formula	system	functional	remark	result
amorphous SiO<sub>2</sub> with 4.1 OH/nm²	reaction O-H* + Hf(MeCp)2Me(OMe) → O-Hf(MeCp)2Me* + MeOH (Hf(MeCp)2Me(OMe) = methoxo(methyl)bis(methylcyclopentadienyl)hafnium) at a full inhibitor layer of trimethoxy(propyl)silane (bound by Si(nPr)(OMe)3 + H* → SiC5H13O2* + CH4O; 2.8 per nm²), 1.45 nm² cell, gas at 10 Pa	transition-state theory on optB88-vdW//r2SCAN+rVV10	not checked against measurements; from a constrained structure, not a true saddle; one patch of a glass that a learned potential made; the final products' energy is unknown; the slab has a lower form; with estimated vibrations	log10(net TOF / s⁻¹) at 150 °C, without competing reactions -46.7; log10(net TOF / s⁻¹) at 250 °C, without competing reactions -38.7; log10(net TOF / s⁻¹) at 350 °C, without competing reactions -33.3
a-Si<sub>3</sub>N<sub>4</sub> with 4.3 NH<sub>2</sub>/nm² and 4.3 NH/nm²	reaction N-H* + Ru(EtCp)(dmpd) → N-Ru(dmpd)* + EtCpH (Ru(EtCp)(dmpd) = (2,4-dimethylpentadienyl)(ethylcyclopentadienyl)ruthenium) at a full inhibitor layer of acetylacetone (enol) (bound by Hacac + NH2* → C5H7O2* + NH3; 3.4 per nm²), less one molecule per cell,, 1.16 nm² cell, gas at 10 Pa	transition-state theory on r2SCAN+rVV10	not checked against measurements; a spectator ligand has slipped on or left its metal; crowded by its periodic images; its edge-sharing tetrahedra may be unusually reactive; one patch of a glass that a learned potential made; the slab has a lower form; with estimated vibrations	log10(net TOF / s⁻¹) at 150 °C, without competing reactions -33.5; log10(net TOF / s⁻¹) at 250 °C, without competing reactions -27.6; log10(net TOF / s⁻¹) at 350 °C, without competing reactions -23.6
clean Ru(0001)	reaction Ru(chd)(CO)3 → Ru(chd)(CO)2* + CO* (Ru(chd)(CO)3 = tricarbonyl(1,3-cyclohexadiene)ruthenium) at a full inhibitor layer of 3-hexyne (bound by hexyne → C6H9* + ½ H2; 3.2 per nm²), less one molecule per cell,, 1.57 nm² cell, gas at 10 Pa	transition-state theory on r2SCAN+rVV10	not checked against measurements; from a constrained structure, not a true saddle; other bonds change too; the inhibitors move aside, over an unknown barrier; the rate leaves out the wait in a deeper state, so may be far too fast; the top may be a constrained point on the way into the layer; with estimated vibrations	log10(net TOF / s⁻¹) at 150 °C, without competing reactions -1.3; log10(net TOF / s⁻¹) at 250 °C, without competing reactions -1.8; log10(net TOF / s⁻¹) at 350 °C, without competing reactions -2.0
amorphous Al<sub>2</sub>O<sub>3</sub> with 7.2 OH/nm²	reaction OH* + phenol → OPh* + H2O, 1.11 nm² cell, gas at 10 Pa	transition-state theory on rev-vdW-DF2//r2SCAN+rVV10	this method missed its lab check on sticking probabilities; includes a surface proton's move; one patch of a glass that a learned potential made; other bonds change too; the slab has a lower form	log10(net TOF / s⁻¹) at 150 °C, without competing reactions 3.0; log10(net TOF / s⁻¹) at 250 °C, without competing reactions 2.3; log10(net TOF / s⁻¹) at 350 °C, without competing reactions 1.7; log10(net TOF / s⁻¹) at 450 °C, without competing reactions 1.3
amorphous HfO<sub>2</sub> with 6.7 OH/nm²	reaction Hf(OtBu)4 → Hf(OtBu)3* + OtBu* (Hf(OtBu)4 = tetrakis(tert-butoxo)hafnium), 2.39 nm² cell, gas at 10 Pa	transition-state theory on ωB97M-V//r2SCAN+rVV10	r2SCAN+rVV10 missed its lab check on sticking probabilities; a higher saddle may lie on the way; an approximate top, which may be no true saddle; one patch of a glass that a learned potential made; the product can fall back, so it assumes a further step that takes 1 s; with estimated vibrations	log10(net TOF / s⁻¹) at 150 °C, without competing reactions -4.9; log10(net TOF / s⁻¹) at 250 °C, without competing reactions -3.9; log10(net TOF / s⁻¹) at 350 °C, without competing reactions -3.8; log10(net TOF / s⁻¹) at 450 °C, without competing reactions -6.1
clean W(110)	reaction SiH3(NSi2H6) → SiH3* + NSi2H6*, 1.13 nm² cell, gas at 10 Pa	transition-state theory on r2SCAN+rVV10	this method missed its lab check on sticking probabilities; other bonds change too; the product can fall back, so it assumes a further step that takes 1 s; with estimated vibrations	log10(net TOF / s⁻¹) at 150 °C, without competing reactions -5.7; log10(net TOF / s⁻¹) at 250 °C, without competing reactions -4.6; log10(net TOF / s⁻¹) at 350 °C, without competing reactions -3.9; log10(net TOF / s⁻¹) at 450 °C, without competing reactions -3.4